DFT results

We ran hybrid DFT (HSE06) on Co replacing Mn in IrMnRhTa (#119) (1 in 8) (remark: doubtful: it relaxed to a cell whose proportions differ from the given one's by over 8%) and found that its N(E) within ~0.4 eV of EF is 0.276 states/eV per atom, its spin polarisation of the electronic states near the Fermi level is 1.35 %, its total magnetization of the cell is 2.377 μB and its largest single-site spin moment (m_max) is 4.351 μB. When a neutral vacant Al site (site 6 of 6) in Al6As3P2Sb (#25) (24-atom cell, from the pure elements) is calculated with DFT (r2SCAN), the E_form is 3.25 eV. When a (110) slab of Cu2PdPt (#225) (8.4 Å film) is calculated with EAM (force field), the specific surface energy is 1.81 J m⁻². We ran DFT-PBEsol on ordered BaTe0.75Se0.25 (#229) and found that its mh* (harmonic average over directions) is 0.259 m_0, its G_Hill is 18.91 GPa, its polycrystalline Young's modulus (Hill) is 48.63 GPa, its highest Gamma-point phonon wavenumber of the calculated cell is 110.9 cm⁻¹, its Poisson's ratio (Hill) is 0.286 and its polycrystalline longitudinal sound velocity is 3.227 km/s. When a neutral vacant As site (site 3 of 4) in As8Te3 (#12) (33-atom cell) is calculated with r²SCAN+D3(BJ), the average nearest-neighbor outward relaxation at the defect site is -0.011 Å and the maximum atomic displacement in the host lattice is 0.331 Å. When Ag2Cu5Ni (#160) is calculated with WC, the N(E) within ~0.4 eV of EF is 0.492 states/eV per atom, the spin polarisation of the electronic states near the Fermi level is -15.55 % and the largest single-site spin moment (m_max) is 0.251 μB. We ran PET-OMAD-S (machine-learned potential) on ordered Y4CSe1.5S0.5 (#12) and found that its transverse sound velocity vt of the polycrystalline aggregate is 2.785 km/s and its Debye temperature from elastic constants is 320.4 K. We ran DFT-PBEsol on S replacing Br in Ag3Br2Cl2 (#2) (1 in 10) and found that its substitution energy E_sub is 1.32 eV.